Relaxed structures from a DFT study of Pt on Al's site in ScAl7N8 (Cm)

They can include metastable forms and reference structures, such as a clean host or a free molecule. Learned potentials proposed many of the starting structures, and made any amorphous part.

A periodic cell (Al27N32PtSc4, charge +1, atomic moments summing to 1.6 μB), relaxed in r2SCAN with forces of up to 0.11 eV/Å left:
64
Lattice="-5.0116 6.3218 5.4805 5.0116 6.3218 -5.4805 -5.0257 6.3218 -5.484" pbc="T T T"
Al 0.032 11.005 -8.239
N -0.638 9.48 -7.42
Al -2.51 9.432 -7.315
Pt -2.504 12.645 -7.303
N -0.467 12.645 -7.281
Al 0.019 6.323 -5.461
N 1.976 6.323 -5.471
Al -4.997 9.489 -5.463
N -3.045 9.485 -5.47
Sc -0.003 9.48 -5.486
N 2.063 9.503 -5.502
Sc -5.049 12.644 -5.457
Al -4.997 15.801 -5.463
N -3.044 15.804 -5.47
N -2.956 12.645 -5.309
Al -2.485 7.881 -4.555
Al 2.56 7.933 -4.601
N -0.61 7.809 -4.509
N -5.606 7.997 -4.503
N -5.61 10.968 -4.491
Al -2.451 11.023 -4.491
N -0.58 11.147 -4.484
N -5.61 14.321 -4.492
Al -2.451 14.266 -4.491
N -5.606 17.292 -4.502
N 1.883 4.592 -2.835
Al -0.017 4.727 -2.761
Al -0.017 7.918 -2.761
Al -4.98 7.963 -2.759
N 1.883 8.054 -2.835
N -3.078 4.741 -2.732
N -3.078 7.905 -2.732
N -3.087 11.039 -2.709
Al -4.992 11.05 -2.732
Al 0.031 11.085 -2.724
Al -4.992 14.239 -2.732
N -3.087 14.251 -2.709
N -0.566 6.323 -1.944
N -5.649 9.487 -1.939
N -0.638 12.645 -1.941
Al -2.446 3.17 -1.827
N -0.535 3.158 -1.824
Al -2.488 6.323 -1.843
Al -7.521 9.536 -1.835
Al -2.446 9.476 -1.828
N -0.534 9.488 -1.824
Al -7.453 12.644 -1.831
N -5.539 12.645 -1.828
Al -2.517 12.645 -1.848
N -3.019 6.323 0.008
Sc -5.014 9.488 -0.005
N -2.948 9.464 -0.022
N -7.977 12.645 -0.015
Sc -0.005 12.645 -0.012
Al -4.958 6.323 0.09
Al -2.465 4.725 0.947
Al -2.465 7.921 0.947
Al -2.452 11.034 0.879
Al -7.497 11.086 0.925
N -5.591 7.82 0.996
N -5.622 11.158 0.971
N -3.077 4.776 2.753
Al -4.981 7.882 2.757
N -3.077 7.869 2.754

A periodic cell (Al27N32PtSc4, charge +3), relaxed in r2SCAN with forces of up to 0.14 eV/Å left:
64
Lattice="-5.0116 6.3218 5.4805 5.0116 6.3218 -5.4805 -5.0257 6.3218 -5.484" pbc="T T T"
Al 0.051 10.975 -8.263
N -0.633 9.477 -7.427
Pt -2.501 12.641 -7.353
Al -2.487 9.4 -7.292
N -0.513 12.645 -7.291
Al 0.022 6.322 -5.476
Al -4.995 9.488 -5.47
N -3.041 9.477 -5.476
Sc 0.013 9.48 -5.493
N 2.078 9.488 -5.495
N -2.908 12.644 -5.469
Al -4.995 15.8 -5.471
N -3.041 15.811 -5.476
Al -2.472 7.877 -4.555
Al 2.587 7.914 -4.641
N -0.588 7.81 -4.511
N -5.599 7.992 -4.51
N -5.598 10.975 -4.508
Al -2.431 10.988 -4.502
N -0.579 11.145 -4.495
N -5.599 14.313 -4.509
Al -2.432 14.3 -4.502
N -5.599 17.297 -4.51
N 1.893 4.71 -2.764
N 1.893 7.934 -2.761
Al -4.96 7.992 -2.782
N -3.077 4.731 -2.733
Al -0.082 4.744 -2.75
N -3.077 7.913 -2.734
Al -0.081 7.901 -2.749
Al -4.993 11.06 -2.746
N -3.087 11.052 -2.74
Al 0.027 11.084 -2.73
Al -4.993 14.228 -2.746
N -3.087 14.236 -2.74
N -0.621 6.322 -1.941
N -5.645 9.49 -1.946
Al -2.506 12.644 -1.866
N -0.628 12.644 -1.943
Al -2.443 3.156 -1.835
N -0.526 3.159 -1.831
Al -2.519 6.322 -1.842
Al -2.443 9.488 -1.835
N -0.526 9.485 -1.831
Al -7.499 9.564 -1.811
Al -7.441 12.644 -1.84
N -5.537 12.644 -1.837
N -3.024 6.322 0.007
Sc -0.038 6.322 -0.001
Sc -5 9.486 -0.012
N -2.935 9.478 -0.014
Sc -10.011 12.644 -0.025
N -7.946 12.644 -0.02
N -3.032 12.644 -0.004
Al -4.947 6.322 0.109
Al -2.424 11.052 0.837
Al -2.453 4.722 0.938
Al -2.453 7.923 0.938
Al -7.484 11.089 0.925
N -5.592 7.82 0.986
N -5.6 11.156 0.969
N -3.078 4.759 2.739
N -3.078 7.885 2.739
Al -4.985 7.881 2.751

A periodic cell (Al27N32PtSc4, charge -1, atomic moments summing to 1.6 μB), relaxed in r2SCAN with forces of up to 0.15 eV/Å left:
64
Lattice="-5.0116 6.3218 5.4805 5.0116 6.3218 -5.4805 -5.0257 6.3218 -5.484" pbc="T T T"
Al 0.019 11.048 -8.221
N -0.64 9.49 -7.428
Al -2.522 9.489 -7.341
N -0.338 12.644 -7.279
Al -2.522 15.801 -7.342
Pt -2.586 12.648 -7.142
Al 0.028 6.324 -5.474
Al -4.991 9.492 -5.463
N -3.043 9.492 -5.473
Sc 0.004 9.484 -5.495
N 2.071 9.516 -5.511
Sc -5.013 12.645 -5.496
Al -4.99 15.796 -5.464
N -3.042 15.798 -5.473
N -3.012 12.644 -5.081
Al -2.489 7.886 -4.565
Al 2.552 7.932 -4.588
N -0.621 7.807 -4.538
N -5.603 7.999 -4.508
N -5.606 10.968 -4.496
Al -2.451 11.033 -4.466
N -0.567 11.142 -4.48
N -5.606 14.321 -4.495
Al -2.452 14.255 -4.466
N -5.602 17.288 -4.508
N 1.854 4.576 -2.899
N 1.852 8.072 -2.901
N -3.074 4.725 -2.754
Al 0.004 4.754 -2.777
N -3.075 7.922 -2.755
Al 0.004 7.891 -2.776
Al -4.993 7.919 -2.741
Al -4.984 11.038 -2.741
N -3.082 11.013 -2.672
Al 0.042 11.077 -2.725
Al -4.984 14.25 -2.74
N -3.082 14.275 -2.672
N -0.646 6.322 -1.976
Al -2.536 6.324 -1.853
N -5.652 9.477 -1.948
Al -2.517 12.644 -1.86
N -0.633 12.645 -1.947
Al -2.434 3.189 -1.827
N -0.528 3.163 -1.824
Al -2.435 9.456 -1.826
N -0.528 9.482 -1.824
Al -7.451 12.645 -1.832
N -5.535 12.644 -1.84
N -3.01 6.322 0.026
Sc -5.008 9.483 -0.015
N -2.941 9.452 -0.028
N -7.988 12.645 -0.022
N -3.03 12.645 -0.009
Sc -0.016 12.644 -0.008
Al -4.967 6.323 0.05
Al -2.456 4.732 0.948
Al -2.456 7.913 0.948
Al -2.459 11.036 0.893
Al -7.499 11.081 0.916
N -5.631 11.161 0.941
N -5.579 7.825 1
N -3.068 4.776 2.76
Al -4.969 7.891 2.755
N -3.068 7.871 2.76

A periodic cell (Al27N32PtSc4, charge -3), relaxed in r2SCAN with forces of up to 0.24 eV/Å left:
64
Lattice="-5.0116 6.3218 5.4805 5.0116 6.3218 -5.4805 -5.0257 6.3218 -5.484" pbc="T T T"
Al 0.014 11.064 -8.207
N -0.611 9.476 -7.424
Al -2.51 9.535 -7.308
N -0.177 12.656 -7.281
Al -2.516 15.795 -7.345
Pt -2.77 12.072 -6.992
Al 0.051 6.326 -5.472
Al -4.969 9.492 -5.453
Sc 0.011 9.499 -5.487
N 2.077 9.529 -5.5
Al -4.969 15.799 -5.471
N -3.024 15.826 -5.473
N -3.047 9.397 -5.427
N -3.023 12.746 -5.032
Al -2.466 11.071 -4.58
N -0.592 7.807 -4.548
Al -2.458 7.86 -4.542
Al 2.536 7.941 -4.531
N -5.619 8.006 -4.491
N -5.591 10.973 -4.495
N -0.56 11.161 -4.478
N -5.583 14.329 -4.504
Al -2.428 14.306 -4.458
N -5.57 17.302 -4.524
N 1.834 4.4 -3.08
N 1.836 8.114 -2.866
N -3.07 4.695 -2.765
Al 0.028 7.89 -2.766
N -3.077 7.953 -2.774
Al -4.956 11.046 -2.752
Al -4.958 14.255 -2.756
Al 0.06 4.81 -2.72
Al -4.996 7.921 -2.724
N -3.058 11.032 -2.707
Al 0.058 11.09 -2.731
N -3.057 14.296 -2.66
N -0.77 6.368 -2.011
N -5.634 9.499 -1.931
Al -2.416 9.466 -1.876
Al -2.492 12.657 -1.888
N -0.606 12.665 -1.948
Al -2.416 3.204 -1.811
N -0.518 3.17 -1.805
Al -2.654 6.337 -1.847
N -0.519 9.51 -1.827
N -5.511 12.648 -1.842
Al -7.43 12.65 -1.824
Sc 0.038 6.308 -0.092
N -2.909 9.434 -0.089
Sc -0.004 0.028 -0.001
Al -4.971 6.341 0.036
Sc -4.969 9.516 0.004
N -7.975 12.635 -0.015
N -3.008 12.65 -0.03
N -2.999 6.33 0.072
Al -2.416 11.019 0.82
Al -7.476 11.086 0.932
Al -2.44 4.744 0.96
N -5.55 7.859 1.008
Al -2.429 7.924 0.956
N -5.618 11.184 0.958
N -3.048 4.791 2.774
Al -4.93 7.92 2.761
N -3.035 7.867 2.781

A periodic cell (Al27N32PtSc4, charge -2, atomic moments summing to 0.8 μB), relaxed in r2SCAN with forces of up to 0.21 eV/Å left:
64
Lattice="-5.0116 6.3218 5.4805 5.0116 6.3218 -5.4805 -5.0257 6.3218 -5.484" pbc="T T T"
Al 0.048 11.048 -8.227
N -0.63 9.492 -7.434
Al -2.514 9.52 -7.346
N -0.077 12.644 -7.296
Al -2.513 15.77 -7.346
Pt -2.774 12.644 -6.997
Al -4.969 9.491 -5.464
N -3.024 9.488 -5.477
Sc 0.017 9.493 -5.502
N 2.083 9.515 -5.508
Al -4.969 15.798 -5.464
N -3.024 15.801 -5.478
N -3.066 12.645 -4.971
N -0.59 7.808 -4.555
Al -2.456 7.893 -4.569
Al 2.561 7.928 -4.583
N -5.593 7.997 -4.514
N -5.588 10.958 -4.499
Al -2.443 11.033 -4.465
N -0.558 11.147 -4.481
N -5.588 14.331 -4.499
Al -2.443 14.256 -4.465
N -5.593 17.292 -4.514
N 1.857 4.602 -2.901
N 1.856 8.044 -2.9
N -3.054 4.667 -2.791
Al 0.004 4.793 -2.763
Al 0.004 7.852 -2.763
N -3.054 7.98 -2.791
Al -4.963 11.037 -2.752
Al -4.964 14.253 -2.752
Al -4.964 7.919 -2.747
N -3.062 11.013 -2.658
Al 0.061 11.071 -2.728
N -3.062 14.276 -2.658
N -0.79 6.323 -2.016
N -5.641 9.475 -1.953
Al -2.697 6.323 -1.867
N -5.521 12.645 -1.852
Al -2.495 12.645 -1.866
N -0.608 12.645 -1.948
Al -2.41 3.188 -1.828
N -0.506 3.164 -1.821
Al -2.409 9.457 -1.828
N -0.505 9.482 -1.821
Al -7.436 12.644 -1.833
Sc -0.02 6.323 -0.078
Al -4.944 6.323 0.034
Sc -4.994 9.474 -0.021
N -2.928 9.452 -0.028
N -7.966 12.645 -0.02
Al -4.963 12.644 -0.006
N -3.012 12.645 -0.018
N -2.974 6.323 0.076
Al -2.45 11.04 0.897
Al -7.468 11.074 0.912
N -5.601 11.159 0.926
Al -2.433 4.728 0.956
N -5.569 7.82 1
Al -2.433 7.917 0.956
N -3.051 4.765 2.767
Al -4.951 7.896 2.752
N -3.051 7.88 2.768
Sc -5.008 6.323 5.475

A periodic cell (Al27N32PtSc4, atomic moments summing to 2.4 μB), relaxed in r2SCAN with forces of up to 0.11 eV/Å left:
64
Lattice="-5.0116 6.3218 5.4805 5.0116 6.3218 -5.4805 -5.0257 6.3218 -5.484" pbc="T T T"
Al 0.047 11.025 -8.226
N -0.64 9.484 -7.426
Al -2.518 9.449 -7.323
Pt -2.479 12.645 -7.305
N -0.316 12.645 -7.285
Al 0.024 6.323 -5.465
N 1.98 6.323 -5.466
Sc 4.997 6.323 -5.48
Al -4.996 9.489 -5.46
N -3.044 9.488 -5.47
Sc -0.004 9.488 -5.49
N 2.064 9.507 -5.498
Al -4.996 15.8 -5.46
N -3.043 15.801 -5.471
N -2.997 12.645 -5.264
Al -2.481 7.887 -4.557
Al 2.55 7.936 -4.576
N -0.61 7.812 -4.526
N -5.609 8.001 -4.494
N -5.604 10.974 -4.497
Al -2.46 11.042 -4.491
N -0.581 11.151 -4.484
Al -2.46 14.247 -4.491
N -5.604 14.316 -4.497
N -5.609 17.289 -4.494
N 1.848 4.583 -2.834
Al -0.029 4.742 -2.761
Al -0.029 7.904 -2.761
N 1.848 8.063 -2.835
N -3.063 4.716 -2.745
Al -4.965 7.942 -2.745
N -3.062 7.93 -2.744
N -3.086 11.039 -2.698
Al -4.99 11.05 -2.739
Al 0.031 11.084 -2.725
Al -4.991 14.239 -2.738
N -3.087 14.25 -2.698
N -0.644 6.323 -1.971
Al -2.532 6.323 -1.85
N -5.65 9.484 -1.946
N -0.636 12.645 -1.936
Al -2.441 3.166 -1.825
N -0.537 3.152 -1.819
Al -7.529 9.519 -1.842
Al -2.44 9.479 -1.824
N -0.536 9.493 -1.819
Al -7.457 12.645 -1.828
N -5.543 12.645 -1.83
Al -2.518 12.645 -1.844
N -3.007 6.323 0.024
Sc -0.009 6.323 -0.023
Sc -5.015 9.479 -0.009
N -2.948 9.461 -0.017
N -7.984 12.645 -0.012
Al -4.948 6.323 0.067
Al -2.455 4.732 0.947
Al -2.455 7.913 0.947
Al -2.461 11.031 0.904
Al -7.493 11.081 0.924
N -5.592 7.816 0.997
N -5.621 11.156 0.954
N -3.075 4.777 2.755
Al -4.98 7.883 2.756
N -3.075 7.869 2.756

A periodic cell (Al27N32PtSc4, charge +2, atomic moments summing to 0.8 μB), relaxed in r2SCAN with forces of up to 0.12 eV/Å left:
64
Lattice="-5.0116 6.3218 5.4805 5.0116 6.3218 -5.4805 -5.0257 6.3218 -5.484" pbc="T T T"
Al 0.045 10.998 -8.253
N -0.637 9.488 -7.428
Al -2.497 9.433 -7.307
Pt -2.517 12.646 -7.286
N -0.487 12.645 -7.271
Al 0.023 6.324 -5.474
Al -4.991 9.494 -5.467
N -3.039 9.492 -5.475
Sc 0.005 9.479 -5.493
N 2.072 9.493 -5.495
Al -4.99 15.796 -5.466
N -3.038 15.799 -5.475
N -2.923 12.645 -5.342
Al -2.478 7.88 -4.561
Al 2.578 7.914 -4.633
N -0.602 7.809 -4.515
N -5.597 7.995 -4.511
N -5.604 10.969 -4.494
Al -2.436 11.005 -4.478
N -0.574 11.144 -4.487
N -5.604 14.321 -4.494
Al -2.435 14.285 -4.478
N -5.597 17.295 -4.511
Al -0.045 4.747 -2.764
N 1.895 4.694 -2.829
Al -0.045 7.9 -2.763
Al -4.966 7.971 -2.773
N 1.895 7.954 -2.829
N -3.073 4.739 -2.735
N -3.073 7.907 -2.734
N -3.082 11.037 -2.713
Al -4.989 11.052 -2.735
Al 0.035 11.082 -2.728
Al -4.989 14.239 -2.736
N -3.082 14.253 -2.713
N -0.584 6.323 -1.934
N -5.648 9.481 -1.948
Al -2.508 12.645 -1.861
N -0.628 12.645 -1.949
Al -2.436 3.171 -1.827
N -0.518 3.167 -1.832
Al -2.496 6.323 -1.841
Al -7.508 9.536 -1.826
Al -2.436 9.476 -1.828
N -0.518 9.48 -1.831
Al -7.444 12.645 -1.836
N -5.536 12.645 -1.836
N -3.017 6.324 0.009
Sc -0.034 6.323 0.03
Sc -5.005 9.489 -0.012
N -2.938 9.476 -0.015
N -7.962 12.646 -0.023
N -3.032 12.646 -0.011
Al -4.947 6.324 0.107
Al -2.434 11.055 0.847
Al -2.457 4.721 0.942
Al -2.457 7.926 0.942
Al -7.49 11.089 0.919
N -5.586 7.825 0.994
N -5.613 11.159 0.965
N -3.072 4.759 2.746
N -3.072 7.888 2.746
Al -4.976 7.886 2.753
Sc -4.996 6.324 5.457

A periodic cell (Al27N32PtSc4, charge +1), relaxed in r2SCAN:
64
Lattice="-5.0116 6.3218 5.4805 5.0116 6.3218 -5.4805 -5.0257 6.3218 -5.484" pbc="T T T"
Al -0.009 11.07 -8.203
N -0.63 9.486 -7.422
Al -2.511 9.472 -7.327
Al -2.434 12.642 -7.277
N -0.536 12.642 -7.283
Al -5.004 9.428 -5.47
Sc -0.016 9.418 -5.472
N -3.032 9.451 -5.462
N 2.044 9.451 -5.481
N -2.966 12.642 -5.466
N -3.032 15.833 -5.461
Al -5.003 15.856 -5.469
Sc -5.044 12.641 -5.374
Al -2.458 11.071 -4.556
Al -2.457 14.212 -4.555
N -5.609 7.904 -4.524
Al -2.468 7.928 -4.461
Al 2.516 7.882 -4.541
N -5.628 10.887 -4.53
N -0.577 11.132 -4.517
N -5.628 14.397 -4.53
N -5.609 17.381 -4.524
N -0.613 7.813 -4.286
Al -4.945 10.963 -2.817
Al -4.945 14.321 -2.817
N -3.112 4.738 -2.698
N 1.967 4.761 -2.7
Al -5.021 7.892 -2.723
N -3.112 7.903 -2.698
N 1.967 7.88 -2.699
N -3.058 11.03 -2.749
Al 0.002 11.069 -2.748
N -3.058 14.254 -2.749
Al 0.078 4.782 -2.593
Al 0.078 7.859 -2.594
N -5.561 12.642 -2.195
Al -7.455 12.642 -2
N -5.641 9.477 -1.942
Al -2.533 12.642 -1.863
N -0.63 12.642 -1.906
Al -2.446 3.16 -1.815
N -0.531 3.152 -1.818
Al -2.506 6.32 -1.804
N -0.615 6.32 -1.816
Al -7.522 9.491 -1.846
Al -2.446 9.481 -1.815
N -0.53 9.488 -1.818
Pt -5.321 12.642 -0.173
N -7.653 12.642 -0.067
Al -4.973 6.32 0.027
N -3.027 6.321 0.04
Sc -5.027 9.544 0.009
N -2.968 9.511 -0.001
Sc -9.852 12.642 -0.046
N -3.146 12.642 -0.038
Al -2.482 4.695 0.927
Al -2.482 7.945 0.927
Al -2.495 11.08 0.939
N -5.588 7.829 0.964
Al -7.479 11.034 1.02
N -5.625 11.148 1.195
N -3.103 4.736 2.739
Al -5.009 7.893 2.733
N -3.103 7.904 2.739

A periodic cell (Al27N32PtSc4, charge +1, atomic moments summing to 1.6 μB), relaxed in r2SCAN with forces of up to 0.11 eV/Å left:
64
Lattice="-5.0116 6.3218 5.4805 5.0116 6.3218 -5.4805 -5.0257 6.3218 -5.484" pbc="T T T"
Al -0.009 11.066 -8.211
N -0.641 9.483 -7.434
Al -2.519 9.472 -7.326
Al -2.44 12.642 -7.285
N -0.536 12.642 -7.287
Al -5.013 9.446 -5.465
N -3.053 9.471 -5.468
Sc 0.005 9.485 -5.496
N 2.065 9.466 -5.478
N -2.977 12.642 -5.475
Al -5.012 15.838 -5.464
N -3.053 15.813 -5.468
Sc -5.052 12.642 -5.442
N -5.602 7.913 -4.525
Al 2.528 7.895 -4.54
Al -2.475 7.966 -4.472
N -5.621 10.922 -4.523
Al -2.469 11.08 -4.549
N -0.588 11.154 -4.502
Al -2.469 14.204 -4.549
N -5.621 14.362 -4.523
N -5.602 17.371 -4.526
N -0.622 7.94 -4.335
Al -4.954 10.982 -2.799
Al -4.954 14.302 -2.798
N -3.112 4.73 -2.705
N 1.963 4.757 -2.709
Al -5.021 7.896 -2.731
N -3.111 7.911 -2.705
N 1.963 7.884 -2.709
N -3.063 11.036 -2.737
Al -0.001 11.075 -2.737
N -3.063 14.249 -2.737
Al 0.079 4.749 -2.634
Al 0.079 7.891 -2.635
N -5.562 12.642 -2.13
N -5.652 9.479 -1.954
Al -7.446 12.642 -1.962
N -0.619 6.32 -1.904
N -0.633 12.642 -1.883
N -0.528 3.148 -1.808
Al -2.439 3.158 -1.817
Al -2.511 6.32 -1.828
Al -7.53 9.49 -1.845
Al -2.438 9.483 -1.817
N -0.527 9.492 -1.808
Al -2.536 12.642 -1.845
Pt -5.286 12.642 -0.07
Al -4.976 6.32 0.029
N -3.024 6.32 0.025
Sc -5.007 9.477 -0.016
N -2.947 9.496 0.002
Sc -9.843 12.642 -0.032
N -7.641 12.642 -0.024
N -3.13 12.642 -0.001
Al -2.473 4.71 0.937
Al -2.473 7.93 0.937
Al -2.484 11.068 0.94
N -5.6 7.807 0.979
Al -7.487 10.997 1.008
N -5.633 11.022 1.146
N -3.103 4.747 2.749
Al -5.012 7.886 2.744
N -3.103 7.894 2.749

A periodic cell (Al27N32PtSc4, charge +3), relaxed in r2SCAN with forces of up to 0.13 eV/Å left:
64
Lattice="-5.0116 6.3218 5.4805 5.0116 6.3218 -5.4805 -5.0257 6.3218 -5.484" pbc="T T T"
Al -0.007 11.077 -8.215
N -0.621 9.49 -7.413
Al -2.505 9.479 -7.329
Al -2.421 12.651 -7.292
N -0.523 12.652 -7.293
N 1.835 6.331 -5.482
Al -5.006 9.475 -5.474
N -3.042 9.488 -5.474
Sc 0.019 9.53 -5.491
N 2.068 9.483 -5.485
N -2.991 12.652 -5.493
Al -5.006 15.83 -5.473
N -3.04 15.817 -5.474
Al -2.471 11.103 -4.559
Al -2.47 14.201 -4.559
N -5.594 7.94 -4.537
Al 2.545 7.92 -4.543
Al -2.537 7.978 -4.483
N -5.613 10.957 -4.506
N -0.585 11.169 -4.506
N -5.613 14.348 -4.507
N -5.594 17.365 -4.536
N -0.622 7.833 -4.395
Al -4.922 10.97 -2.799
Al -4.922 14.336 -2.8
N -3.106 4.739 -2.717
N 1.984 4.762 -2.723
Al -5.019 7.905 -2.735
N -3.106 7.922 -2.717
N 1.983 7.898 -2.722
N -3.052 11.048 -2.74
Al 0.004 11.09 -2.739
N -3.053 14.257 -2.74
Al 0.125 4.761 -2.627
Al 0.124 7.9 -2.627
N -0.62 6.33 -1.972
Al -7.484 12.652 -1.968
N -5.552 12.652 -2.009
N -5.632 9.493 -1.933
Al -2.531 12.653 -1.862
N -0.636 12.653 -1.885
Al -2.438 3.173 -1.826
N -0.523 3.178 -1.839
Al -2.526 6.33 -1.841
Al -7.516 9.502 -1.849
Al -2.437 9.488 -1.827
N -0.523 9.483 -1.838
Al -4.959 6.33 0.019
N -3.005 6.33 0.016
Sc -0.042 6.33 0.004
Sc -4.994 9.452 -0.011
N -2.945 9.5 -0.006
Sc -9.867 12.653 -0.038
N -7.658 12.653 -0.03
Pt -5.336 12.652 -0.033
Al -2.471 4.727 0.936
Al -2.472 7.934 0.935
Al -2.466 11.062 0.937
N -5.596 7.813 0.973
Al -7.549 11.007 0.997
N -5.633 11.15 1.086
N -3.095 4.756 2.748
Al -5.008 7.893 2.74
N -3.095 7.905 2.747

A periodic cell (Al27N32PtSc4, charge -1), relaxed in r2SCAN with forces of up to 0.17 eV/Å left:
64
Lattice="-5.0116 6.3218 5.4805 5.0116 6.3218 -5.4805 -5.0257 6.3218 -5.484" pbc="T T T"
Al -0.008 11.065 -8.208
N -0.653 9.491 -7.458
Al -2.518 9.463 -7.327
Al -2.444 12.637 -7.28
N -0.539 12.636 -7.284
N -3.054 9.443 -5.472
Sc -0.009 9.421 -5.495
N 2.067 9.438 -5.476
N -2.97 12.635 -5.465
N -3.038 15.814 -5.474
Al -4.993 15.861 -5.476
Al -5.009 9.409 -5.447
Sc -5.049 12.64 -5.374
Al -2.46 11.053 -4.554
Al -2.446 14.211 -4.557
N -5.62 14.408 -4.559
Al 2.497 7.849 -4.549
N -5.615 7.876 -4.526
Al -2.403 7.924 -4.486
N -5.617 10.879 -4.531
N -0.582 11.155 -4.52
N -5.59 17.378 -4.521
N -0.618 8.009 -4.296
Al -4.977 11.002 -2.767
N -3.063 11.021 -2.75
Al 0.002 11.067 -2.757
Al -4.962 14.32 -2.822
N -3.116 4.724 -2.686
N 1.969 4.753 -2.697
Al -5.016 7.879 -2.741
N -3.107 7.889 -2.709
N 1.952 7.865 -2.702
N -3.054 14.252 -2.749
Al 0.074 4.744 -2.587
Al 0.05 7.888 -2.647
N -5.583 12.69 -2.319
N -5.665 9.445 -1.995
Al -7.41 12.643 -1.983
Al -7.527 9.477 -1.858
N -0.628 12.641 -1.916
Al -2.429 3.147 -1.808
N -0.524 3.12 -1.772
Al -2.496 6.313 -1.816
N -0.607 6.323 -1.837
Al -2.431 9.475 -1.825
N -0.521 9.515 -1.792
Al -2.538 12.628 -1.849
Pt -5.255 12.439 -0.204
Sc -9.835 12.633 -0.056
N -7.648 12.602 -0.052
Al -4.973 6.326 0.029
N -3.017 6.311 0.036
N -2.946 9.497 -0.007
Sc -5.02 9.578 -0.037
N -3.088 12.594 -0.027
Al -2.465 4.68 0.933
Al -2.471 7.942 0.927
Al -2.48 11.065 0.934
N -5.584 7.828 0.954
Al -7.445 11.001 1.022
N -5.641 10.96 1.269
N -3.102 4.735 2.738
Al -5.012 7.896 2.724
N -3.11 7.898 2.737

A periodic cell (Al27N32PtSc4, charge -1, atomic moments summing to 1.6 μB), relaxed in r2SCAN with forces of up to 0.14 eV/Å left:
64
Lattice="-5.0116 6.3218 5.4805 5.0116 6.3218 -5.4805 -5.0257 6.3218 -5.484" pbc="T T T"
Al 0.027 11.035 -8.173
N -0.641 9.468 -7.408
Al -2.519 9.474 -7.325
Al -2.447 12.642 -7.314
N -0.543 12.642 -7.307
Sc -0.004 9.362 -5.472
Al -4.981 9.49 -5.46
N -3.055 9.491 -5.483
N 2.087 9.471 -5.476
N -2.929 12.642 -5.483
Al -4.981 15.794 -5.459
N -3.055 15.793 -5.483
Pt 0.374 6.321 -5.396
Sc -5.003 12.642 -5.445
Al -2.444 11.055 -4.561
Al -2.444 14.229 -4.561
Al -2.583 7.863 -4.532
Al 2.631 7.945 -4.525
N -5.534 8.032 -4.456
N -5.611 10.962 -4.507
N -0.564 11.114 -4.544
N -5.61 14.322 -4.507
N -5.534 17.252 -4.456
N -0.759 7.85 -4.373
Al 0.051 11.061 -2.779
N -3.101 4.727 -2.679
Al 0.012 4.765 -2.704
N 1.937 4.754 -2.736
Al -4.984 7.926 -2.693
N -3.101 7.914 -2.678
Al 0.012 7.876 -2.704
N 1.937 7.886 -2.736
Al -4.99 11.043 -2.745
N -3.068 11.045 -2.748
Al -4.99 14.241 -2.745
N -3.068 14.24 -2.749
N -0.567 12.642 -2.054
N -5.617 12.642 -1.985
N -0.615 6.32 -1.88
N -5.652 9.494 -1.927
Al -2.437 12.642 -1.919
N -0.522 3.144 -1.816
Al -2.434 3.155 -1.823
Al -2.504 6.32 -1.823
Al -7.529 9.488 -1.844
Al -2.434 9.485 -1.823
N -0.521 9.497 -1.816
Al -7.5 12.642 -1.817
Al -4.983 6.32 0.017
N -3.033 6.32 0.024
N -2.924 9.492 0.004
Sc -5.015 9.6 0.009
N -8.085 12.642 -0.019
N -2.519 12.642 -0.036
Sc -0.149 12.642 -0.036
Al -2.464 4.725 0.938
N -5.575 7.848 0.937
Al -2.464 7.916 0.938
Al -7.595 11.099 0.948
Al -2.381 11.017 0.955
N -5.77 11.113 1.107
N -3.072 4.736 2.741
Al -4.961 7.901 2.702
N -3.072 7.904 2.741

A periodic cell (Al27N32PtSc4, charge -3), relaxed in r2SCAN with forces of up to 0.25 eV/Å left:
64
Lattice="-5.0116 6.3218 5.4805 5.0116 6.3218 -5.4805 -5.0257 6.3218 -5.484" pbc="T T T"
Al -0.018 11.033 -8.164
N -0.648 9.453 -7.4
Al -2.518 9.457 -7.301
Al -2.451 12.641 -7.29
N -0.553 12.65 -7.284
Sc 0.009 9.319 -5.463
Al -4.987 9.471 -5.451
N -3.065 9.478 -5.467
N 2.099 9.478 -5.466
N -2.931 12.647 -5.459
Al -5.028 15.822 -5.457
N -3.103 15.8 -5.477
Sc -5.009 12.642 -5.408
Pt 0.496 6.121 -5.125
Al -2.44 11.043 -4.556
N -0.563 11.112 -4.555
Al -2.444 14.254 -4.56
Al -2.566 7.855 -4.519
Al 2.594 7.927 -4.519
N -5.605 10.935 -4.514
N -5.605 14.346 -4.52
N -5.543 8.038 -4.423
N -5.582 17.271 -4.439
N -0.769 7.919 -4.332
N -3.067 11.037 -2.75
Al 0.041 11.055 -2.786
N -3.073 14.256 -2.754
N 1.966 4.733 -2.662
Al 0.035 4.792 -2.715
Al -4.998 7.938 -2.673
N -3.117 7.903 -2.66
Al 0.026 7.857 -2.714
N 1.954 7.898 -2.692
Al -5.004 11.068 -2.731
Al -5.007 14.226 -2.749
N -3.149 4.732 -2.645
N -0.573 12.643 -2.085
N -5.667 12.651 -2.131
N -5.659 9.508 -1.907
Al -2.457 12.651 -1.92
N -0.524 3.141 -1.798
Al -2.434 3.163 -1.815
Al -2.512 6.316 -1.804
N -0.625 6.323 -1.843
Al -7.534 9.499 -1.817
Al -2.424 9.475 -1.822
N -0.521 9.505 -1.813
Al -7.477 12.643 -1.827
N -2.436 12.705 -0.075
Al -4.987 6.33 0.032
N -3.035 6.316 0.049
N -2.879 9.459 0
Sc -4.969 9.682 0.018
N -8.099 12.644 -0.019
Sc -0.206 12.655 -0.036
N -5.576 7.871 0.926
Al -2.493 11.077 0.933
Al -2.453 4.717 0.956
Al -2.45 7.917 0.955
Al -7.648 11.093 0.964
N -5.871 11.025 1.188
N -3.089 4.726 2.745
Al -4.975 7.915 2.694
N -3.093 7.912 2.744
